First-principles data

gas-phase abstraction WH2Cp2 + H → WHCp2 + H2 by ωB97X-D3(BJ) → Hirshfeld charge on the W in the first product 0.20 e, H-H distance (new bond in the second product) 0.76 Å, H-H Mayer bond order (new bond in the second product) 1.00
WOCl4 + SiH3 → WOCl3 + SiH3Cl (abstraction, gas phase) by ωB97X-D3(BJ) → Hirshfeld charge on the W in the first product 0.63 e, Si-Cl distance (new bond in the second product) 2.05 Å, Si-Cl Mayer bond order (new bond in the second product) 1.13, Hirshfeld charge on the Si in the second product 0.34 e